Calculated properties

## ZrMgN2 (space group I41/amd, No. 141), (001) in-plane biaxial strain of -3%
DFT-r2SCAN results
lattice strain perpendicular to the (001) planes: 3.190 %

## Ga3InBa (space group I-4m2, No. 119), (001) in-plane biaxial strain of +3%
DFT-r2SCAN results
lattice strain perpendicular to the (001) planes: -2.316 %